Computed values

| Crystal | Case | Theory | Remark | Site-to-site standard deviation of the formation energy with E_F at the valence band maximum, q = +2 [eV] |
|---|---|---|---|---|
| self-trapped holes (a peroxide at charge +2) in amorphous In-Zn oxide (In:Zn = 5:1) | Fermi level at the conduction band minimum, against the perfect film | HISS | a learned potential made the glass; not checked against measurements, and a related check on crystals missed | 0.59 |